{"formula": "W5Mo4(100) slab", "sg": "C2/m", "case": "14.1 Å film", "xc": "PET-OMAD-S (machine-learned potential)", "surface energy [J/m2]": 4.1}
{"formula": "ZrTi4Se10", "sg": "P-3m1", "case": "neutral Ti-site vacancy (site 1 of 2), 45-atom cell, from the pure elements", "xc": "HSE06+D3(BJ)", "remark": "doubtful: it includes the strain energy of another functional's geometry", "formation energy [eV]": 7.6}
{"formula": "Ba2TaNbO6", "sg": "Fm-3m", "xc": "r²SCAN", "density of states within about 0.4 eV of the Fermi level [states/eV per atom]": 0.268}
{"formula": "K2YSbTe4", "sg": "P2/m", "case": "neutral Sb on the Y site, 32-atom cell, from the pure elements", "xc": "MACE-MPA-0 (machine-learned potential)", "formation energy [eV]": 3.5}
{"formula": "Ir2Co2NiAl5", "sg": "P2/m", "xc": "BEEF-vdW", "density of states within about 0.2 eV of the Fermi level [states/eV per atom]": 0.419}
{"formula": "Ca4Pt3", "sg": "R-3m", "xc": "r²SCAN", "lattice constant a [Å]": 4.900, "lattice constant c [Å]": 24.00, "density [g/cm³]": 7.441, "mean distance to the nearest neighbour [Å]": 2.993, "shortest distance between two atoms [Å]": 2.992}
{"formula": "Ba3Sr5Ca2Zn2", "sg": "Imm2", "xc": "PBEsol", "density of states within about 0.4 eV of the Fermi level [states/eV per atom]": 1.198, "shear modulus (Hill average) [GPa]": 9.65, "Young's modulus (Hill average) [GPa]": 23.88, "highest zone-centre vibration of the computed cell [cm⁻¹]": 132.2, "energy of mixing from Ba4CaZn and Sr4CaZn in the P4/mmm structure [meV/atom]": -4.785, "Poisson's ratio (Hill average)": 0.237}
{"formula": "SrMgTiPt2(100) slab", "sg": "I-4m2", "case": "4.3 Å film", "xc": "r2SCAN+SOC", "remark": "doubtful: it includes the strain energy of another functional's geometry", "surface energy [J/m2]": 1.2}
{"formula": "PtNi3(10-10) slab", "sg": "R-3m", "case": "5.3 Å film", "xc": "HSE06", "remark": "doubtful: it includes the strain energy of another functional's geometry", "surface energy [J/m2]": 1.8}
{"formula": "AuCoS2", "sg": "R-3m", "case": "Rh substituting for Co, 1 in 7", "xc": "MN15", "calculated widest gap near the Fermi level [eV]": 2.708, "calculated gap between filled and empty levels [eV]": 2.708}
{"formula": "VPd2Cu", "case": "(110) slab, about 8 Å thick", "xc": "PBEsol", "calculated band gap [eV]": 0.0}
{"formula": "ScTaO4", "sg": "P2/m", "xc": "PBEsol", "remark": "doubtful", "electron effective mass [m_e]": 1.45}
{"formula": "Ga3Al2B3P8", "sg": "P222", "case": "Sn substituting for Ga (site 2 of 2), 1 in 6", "xc": "SG4", "substitution energy [eV]": 1.5}
{"formula": "Ca2Co3O8", "sg": "C2/m", "case": "Fe dopant on a Co site (site 1 of 2), 1 in 6", "xc": "r²SCAN", "lattice constant a [Å]": 10.91, "lattice constant b [Å]": 5.747, "lattice constant c [Å]": 4.863, "mean distance from the doped site to its 6 nearest neighbours [Å]": 1.847, "change in volume per atom [%]": 0.255}
{"formula": "Mn2Fe3Co2", "case": "(110) slab, about 11 Å thick (on the ordered crystal's own axes), with Ni for the outermost Co", "xc": "WC", "calculated band gap [eV]": 0.0}
{"formula": "LaCrCl2F4", "sg": "I4/mmm", "xc": "r2SCAN+rVV10", "remark": "doubtful", "hole mass (harmonic mean over directions) [m_e]": 3.212}
{"formula": "ScRhCoIn", "sg": "F-43m", "xc": "PBEsol", "lowest optical phonon at the zone centre (negative if imaginary) [cm⁻¹]": 178.1}
{"formula": "Sr2Pt2SbAs3", "sg": "Amm2", "xc": "r²SCAN", "remark": "doubtful: the cell and its end members may not have kept one structure", "energy of mixing from SrPtAs2 and SrPtSb2 in the Cmcm structure [meV/atom]": 14.09}
{"formula": "Ga2SeS", "sg": "Pmn21", "case": "sheet, 2 layers", "xc": "r2SCAN+D3(BJ)", "cleavage energy [J/m2]": 0.3}
{"formula": "Hf4IrRh3As4", "sg": "P-43m", "xc": "PET-OMat-S+D3(BJ) (machine-learned potential)", "transverse speed of sound in a polycrystal [km/s]": 2.282, "elastic Debye temperature [K]": 289.6}
{"formula": "Ru2Ir3Zn", "sg": "P4/mmm", "case": "Mn dopant on a Ru site, 12.5% Mn", "xc": "PBEsol", "density of states within about 0.4 eV of the Fermi level [states/eV per atom]": 0.809, "spin polarisation near the Fermi level [%]": 3.21, "net spin moment of the cell [μB]": 1.256, "largest spin moment on one atom [μB]": 1.961}
{"formula": "Rb2Cd2OSe2", "sg": "C2/m", "case": "(010) surface, 10.6 Å film", "xc": "r2SCAN+D4", "electron affinity [eV]": 2.8}
{"formula": "Y3Cu2In3", "sg": "P-62m", "xc": "r²SCAN", "calculated band gap [eV]": 0.0}
{"formula": "AuCu3Al2", "sg": "I4_1/amd", "xc": "r2SCAN+rVV10", "density of states within about 0.4 eV of the Fermi level [states/eV per atom]": 0.214}